Calculated properties

According to r²SCAN+rVV10, a helium interstitial defect in Sc5SbTe5 in C2/m has a binding energy of an extra helium atom to the host lattice of -0.32 eV, a relaxation volume Ω_rel of an interstitial helium atom of 4.9 Å^3 and a change in total cell magnetisation on addition of one helium atom of 0.00 Bohr magnetons.
According to an optimally tuned hybrid (PBE-based, with a spin-orbit correction), ordered In0.75Ga0.25P in P-43m has a calculated E_g,dir − E_g,fund (OT hybrid functional) of 0.00 eV.
According to r²SCAN+rVV10, the LaBi3Te6 (11-20) surface in R3m has a surface energy γ of 0.61 J m-2.
At the r2SCAN level, the Ag2ZnSiTe4 (102) surface in I-42m (remark: on (102), next to Si and Te) shows a r2SCAN activation energy for H2 dissociation from the gas phase of 0.58 eV, a r2SCAN TS energy for H2 dissociation relative to the gas-phase molecule and clean surface of 0.58 eV and a dissociative chemisorption energy of H2 with fragments on neighbouring sites at the r²SCAN level of -0.35 eV.